With r2SCAN meta-GGA, we obtain for PbZn₂SeTe₂ in Imm2 a calculated direct gap Eg,dir of 1.479 eV.
With SevenNet-0 (machine-learned potential), we obtain for InGa₃As₂Sb₂ in Pm (+2.25% shear strain between [001] and [010]) an energy difference ΔE with respect to the unstrained lattice of 0.808 meV per atom and a shear stress τ of 0.407 GPa.
Calculations on PbSrZr₂O₆ in Fm3̄m with MACE-MPA-0 (machine-learned potential) yield a longitudinal sound velocity vl (polycrystalline) of 6.465 km/s, a polycrystalline shear wave velocity of 3.571 km/s and an elastic-constant Debye temperature TD of 482.0 K.
With rev-vdW-DF2, we obtain for an isolated sheet of Sn₂Ge₂S₃Te a ΔHf of -0.3 eV atom⁻¹.
Calculations on RhCo₃ in Cmmm with DFT (PBE) yield a wavenumber of the lowest-lying optical phonon at the Brillouin zone centre (negative if imaginary) of 81.56 1/cm.
With DFT (PBE), we obtain for CaIn2SbP in P63mc (on the lattice of CaIn2AsP) an average distance from each atom to its closest neighbor of 2.735 Å and a mean Sb-site bond distance (CN = 6) of 2.939 Å.
With DFT (PBE), we obtain for GeSi₂O₆ in C222 (+1% uniaxial strain along [100]) an atomic volume of 15 Å³/atom.
With DFT-LDA, we obtain for CaHgAs in P6₃/mmc (remark: doubtful: it includes the strain energy of another functional's geometry) a ΔHf of -0.6 eV atom⁻¹.
With DFT-LDA, we obtain for Ni₃Au in R3̄m (+1.5% shear strain between [1-100] and [11-20]) a density of states N(E) averaged over approximately EF ± 0.2 eV of 1.574 states/eV per atom, an avg. Fermi velocity vF of 2.220 10⁵ m/s, a spin polarization near EF of -75.77 % and a maximum spin magnetic moment on a single atom of 0.647 Bohr magnetons.
Calculations on SnNbMoSe6 in P3m1 with DFT-LDA (remark: doubtful: it includes the strain energy of another functional's geometry) yield a ΔHf of -0.5 eV atom⁻¹.
When Sr2Ta2O7 (Cmcm) is measured, the band gap is 4.6 eV (powder). With HSE06@PBE, we obtain for Sr₂Ta₂O₇ in Fd3̄m a calculated direct gap Eg,dir of 3.535 eV.
With DFT (PBEsol), we obtain for Au₃Br₂I in I4/mmm an atomic volume of 23 Å³/atom.
Calculations on Ca2NbSnO6 in I4/m with WC yield a density of states N(E) averaged over approximately EF ± 0.2 eV of 0.192 states/eV per atom.
Calculations on AlVC₂ in R3m with DFT (PBEsol) yield a unit-cell parameter a of 3.255 Å, a lattice constant c of 15.33 Å, a crystal density of 3.611 g/cm3 and an average distance from each atom to its closest neighbor of 1.893 Å.
With r2SCAN+D3(BJ), we obtain for InGa3Te4 in P3m1 a crystal density of 5.473 g/cm3, an average distance from each atom to its closest neighbor of 2.614 Å, a unit-cell parameter a of 4.128 Å, a lattice constant c of 17.16 Å and a mean Te-site bond distance (CN = 3) of 2.713 Å.
Calculations on Y₃In₂N₅ in R3̄m with r2SCAN meta-GGA yield a wavenumber of the lowest-lying optical phonon at the Brillouin zone centre (negative if imaginary) of 71.04 1/cm.
With HSE06 hybrid DFT, we obtain for Zn₂Ge₃Sn₃O₈ in P4mm a calculated direct gap Eg,dir of 1.698 eV.
With DFT (PBEsol), we obtain for Sc₂GaAlO₆ in P6̄m2 (-1.2% biaxial strain in the (0001) plane) a calculated bandgap of 3.2 eV.
With GW (G0W0 from PBE), we obtain for cubic BaCl₂ a calculated bandgap of 7.7 eV.
With GFN1-xTB (tight binding), we obtain for W3MoSe8 in P-6m2 (+0.75% uniaxial strain along [1-100]) an atomic volume of 19 Å³/atom.
With DFT (PBE), we obtain for an isolated sheet of HfSeTe (-1% biaxial strain in its plane) a workfunction of 4.8 eV.
Calculations on CdSnO3 in R32 (+3% biaxial strain in the (0001) plane) with r2SCAN meta-GGA yield an energy difference ΔE with respect to the unstrained lattice of 21.81 meV per atom and an average in-plane normal stress (+ tensile, − compressive) of 8.849 GPa.
With GFN1-xTB (tight binding), we obtain for Ga6P5As in C222 an isotropic shear modulus μ (Hill approximation) of 37.13 GPa, an aggregate Young's modulus Y (VRH) of 94.02 GPa, a Hill-averaged Poisson ratio of 0.266, a hardness (Vickers, empirical estimate) of 5.606 GPa, a longitudinal sound velocity vl (polycrystalline) of 5.434 km/s and a polycrystalline shear wave velocity of 3.067 km/s.
With PBE0@PBE, we obtain for Hg₂ZnTe₃ in C2 (+2% biaxial strain in the (100) plane) a calculated bandgap of 1.5 eV.
Calculations on TiSiO₄ in F4̄3m with MACE-MPA-0+D3(BJ) (machine-learned potential) (remark: without LO-TO splitting) yield a top zone-centre optical mode of 1019 1/cm.
Calculations on Zn₇S₂Se₅ in R3m with DFT (PBE) yield a unit-cell parameter a of 3.998 Å, a lattice constant c of 68.58 Å, a crystal density of 4.810 g/cm3 and an average distance from each atom to its closest neighbor of 2.431 Å.
With PBE+D3(BJ), we obtain for ordered InSe₀.₂₅S₀.₇₅ in P1 (+1.5% biaxial strain in the (001) plane) a hole conductivity effective mass (directional harmonic mean) of 0.320 m₀, an energy difference ΔE with respect to the unstrained lattice of 1.868 meV per atom and an average in-plane normal stress (+ tensile, − compressive) of 0.866 GPa.
With WC, we obtain for an isolated sheet of PbSeO₃ (-1.5% biaxial strain in its plane) an electron affinity of 2.2 eV.
With SevenNet-l3i5 (machine-learned potential), we obtain for Ti3InO6 in R3 a wavenumber of the lowest-lying optical phonon at the Brillouin zone centre (negative if imaginary) of 79.43 1/cm.
Calculations on MoTiTe₄ in P3̄m1 (on the lattice of HfTiTe4) with DFT (PBE) yield a calculated bandgap of 0.0 eV.
Calculations on ordered Sn₀.₅Si₀.₅O₂ in Cmmm (-1% biaxial strain in the (010) plane) with DFT (PBE) yield a calculated bandgap of 2.4 eV.
With MACE-MPA-0 (machine-learned potential), we obtain for rocksalt LaAs in Fm3̄m (+0.5% uniaxial strain along [110]) (remark: without LO-TO splitting) a top zone-centre optical mode of 121 1/cm.